Calculated properties

| compound | symmetry | case | method | remark | change in fault energy per 1% of sites, estimated for a dilute random solid solution [mJ/m²] |
|---|---|---|---|---|---|
| cubic Ru | Fm-3m, no. 225 | indium on a ruthenium site at a coherent twin boundary (CTB) on (111) | r²SCAN | this method missed its lab check; the reference site may not be converged | 16.4 |